GLLB-SC gives orthorhombic ordered Hf0.75Zr0.25O2 [Pmm2, #25] (remark: doubtful) an orientationally averaged effective hole mass (harmonic average) of 1.188 mₑ.
DFT (PBEsol) predicts that an ultrathin sheet of cadmium diiodide has an orientationally averaged effective hole mass (harmonic average) of 1.420 mₑ and an in-plane ⟨Y_2D⟩ of 24.24 N/m.
rev-vdW-DF2 gives α-selenium(I) bromide ((010) biaxial strain, ε = +1.6%) an orientationally averaged effective hole mass (harmonic average) of 1.639 mₑ, a strain energy of 1.253 meV atom⁻¹ and an average of the two in-plane principal stresses (tension taken as positive) of 0.544 GPa.
DFT (PBE) gives rhombohedral ordered AgTa0.5Nb0.5O3 [R-3, #148] an orientationally averaged effective hole mass (harmonic average) of 1.862 mₑ.
DFT (PBEsol) gives orthorhombic zinc metasilicate [Imm2, #44] an orientationally averaged effective hole mass (harmonic average) of 0.968 mₑ.
DFT (PBE) predicts that rhombohedral ScGaO3 [R3c, #161] (lattice fixed to that of ScAlO3) has an orientationally averaged effective hole mass (harmonic average) of 1.907 mₑ.
DFT (PBE) gives trigonal ordered Hf0.5Ti0.5SnO4 [P3m1, #156] (uniaxial strain ε = +1.5% along [0001]) an orientationally averaged effective hole mass (harmonic average) of 3.760 mₑ, a strain energy of 1.031 meV atom⁻¹ and a uniaxial stress (tension positive) of 0.828 GPa.
DFT (PBEsol) predicts that CsRbSiBrI5 [Imm2] (+2.4% biaxial strain in the (001) plane) (remark: doubtful: the gap is so narrow that the bands may be inverted) has an orientationally averaged effective hole mass (harmonic average) of 0.732 mₑ.
PBE+D3 predicts that AuBr [P42/ncm] (+2.4% biaxial strain in the (001) plane) has an orientationally averaged effective hole mass (harmonic average) of 0.702 mₑ, a strain energy of 3.529 meV atom⁻¹ and an average of the two in-plane principal stresses (tension taken as positive) of 0.799 GPa.
r2SCAN+D4 gives rhombohedral ordered Ga0.6Al0.4As0.8Sb0.2 [R3m, #160] an orientationally averaged effective hole mass (harmonic average) of 0.178 mₑ.
DFT (PBEsol) predicts that rhombohedral La2PbZrO6 [R-3, #148] has an orientationally averaged effective hole mass (harmonic average) of 0.909 mₑ.
DFT (PBE) predicts that Sc2InGaN4 [I4/mmm] (+1.5% biaxial strain in the (001) plane) (remark: doubtful: the gap is so narrow that the bands may be inverted) has an orientationally averaged effective hole mass (harmonic average) of 0.554 mₑ.
DFT (PBEsol) predicts that monoclinic ScCu2InO4 [C2/m, #12] ((010) biaxial strain, ε = +3%) (remark: doubtful) has an orientationally averaged effective hole mass (harmonic average) of 4.466 mₑ.
vdW-DF-cx predicts that monoclinic ordered Mg0.375Cd0.375Zn0.25S [C2/m, #12] (at 4.5 GPa) has an orientationally averaged effective hole mass (harmonic average) of 0.517 mₑ.
revPBE+D3 predicts that monoclinic ordered GaAs0.5P0.5 [Cm, #8] (+2% strain along the [001] axis, no transverse cell relaxation) has an orientationally averaged effective hole mass (harmonic average) of 0.182 mₑ.
DFT (PBEsol) predicts that orthorhombic manganese silicon nitride [Pna2_1, #33] ((010) biaxial strain, ε = +1%) has an orientationally averaged effective hole mass (harmonic average) of 1.243 mₑ, a largest on-site spin moment of 3.927 μ_B, a strain energy of 2.197 meV atom⁻¹ and an average of the two in-plane principal stresses (tension taken as positive) of 3.464 GPa.
DFT (PBE) predicts that trigonal In2AlP2As [P3m1, #156] has an orientationally averaged effective hole mass (harmonic average) of 0.150 mₑ, a shear modulus (VRH average) of 33.71 GPa, a polycrystalline Young's modulus (Hill) of 85.62 GPa, an elastic modulus C11 of 113.5 GPa and an elastic modulus C12 of 39.68 GPa.
DFT-LDA predicts that tetragonal barium calcium tungsten oxide [I4/m, #87] (remark: doubtful) has an orientationally averaged effective hole mass (harmonic average) of 5.815 mₑ.
DFT (PBE) predicts that trigonal lanthanum yttriate [P3m1, #156] ((0001) plane strained biaxially by +2.4%, remaining dimensions unchanged) (remark: doubtful) has an orientationally averaged effective hole mass (harmonic average) of 1.274 mₑ.
vdW-DF-C09 predicts that Rb2Se3 [Cmc21] (-1.5% uniaxial strain along [010]) has an orientationally averaged effective hole mass (harmonic average) of 1.239 mₑ, a strain energy of 0.543 meV atom⁻¹ and a uniaxial stress (tension positive) of -0.377 GPa.
DFT (PBE) gives monoclinic TaNbO5 [P2_1/m, #11] (at 4 GPa) an orientationally averaged effective hole mass (harmonic average) of 2.044 mₑ.
DFT (PBEsol) predicts that cubic Cs2LiBiBr6 [Fm-3m, #225] has an orientationally averaged effective hole mass (harmonic average) of 1.428 mₑ.
MS2 predicts that chalcopyrite BeSiAs2 [I-42d] has an orientationally averaged effective hole mass (harmonic average) of 0.258 mₑ.
DFT (PBEsol) predicts that trigonal ZnCd5Te6 [P31m, #157] has an orientationally averaged effective hole mass (harmonic average) of 0.174 mₑ.
DFT (PBE) predicts that tetragonal SnSrTi2O6 [P4/mmm, #123] (remark: doubtful) has an orientationally averaged effective hole mass (harmonic average) of 0.851 mₑ.
DFT (PBEsol) gives cubic BaMgHfTiO6 [F-43m, #216] (remark: doubtful) an orientationally averaged effective hole mass (harmonic average) of 1.337 mₑ.
DFT (PBEsol) gives Sn3GeO8 [C2/m] (+1.5% biaxial strain in the (001) plane) an orientationally averaged effective hole mass (harmonic average) of 1.531 mₑ, a strain energy of 4.100 meV atom⁻¹ and an average of the two in-plane principal stresses (tension taken as positive) of 4.016 GPa.
DFT (PBEsol) gives GeSiN2O [Cm] (remark: doubtful) an orientationally averaged effective hole mass (harmonic average) of 2.801 mₑ.
GLLB-SC predicts that trigonal ordered Ge0.25Si0.75O2 [P3, #143] (at 1.5 GPa) has an orientationally averaged effective hole mass (harmonic average) of 2.534 mₑ.
DFT (PBE) gives monoclinic PbGe2SiS5 [Cm, #8] an orientationally averaged effective hole mass (harmonic average) of 0.530 mₑ.
r2SCAN+D3(BJ)-ATM gives Ba3Ti2SnO9 [Cmmm] (+1.2% uniaxial strain along [100]) (remark: doubtful) an orientationally averaged effective hole mass (harmonic average) of 1.247 mₑ.
r2SCAN+rVV10 gives wurtzite CdTe [P63mc] (+3% biaxial strain in the (0001) plane) an orientationally averaged effective hole mass (harmonic average) of 0.194 mₑ. Experiment gives unstrained CdTe (zincblende, F-43m) a hole mass of 0.66 m_e (77 K).